With HISS, we obtain for a slab cut parallel to the (110) plane of Ir5CoAl4 (thickness ~8 Å, Rh replacing the outermost Co atoms) a calculated energy band gap of 0.00 eV.
Calculations on a (010) slab of Hg3Se2Te (space group Cc) (13.3 Å slab) with HSE06 yield a calculated energy band gap of 0.87 eV.